Computed values

## GaN3Sc2 [Cmcm], (100) plane strained biaxially by -3%
DFT (PBEsol) results
calculated bandgap: 1.02 eV